We ran HSE06 on r2SCAN geometries on a Ga atom (bonded to 4 O; 3.86 Å from the defect) at an O vacancy (charge 0; the missing O was bonded to 3 Ga; nearest metals Ga at 1.4 Å, Ga at 1.5 Å, Ga at 2.3 Å, Ga at 3.3 Å and Ga at 3.3 Å) in Ga2O3 (amorphous) (remark: such values missed their lab check; a learned potential made the glass) and found that its ⁷¹Ga QCC (C_Q) is -20.7 MHz.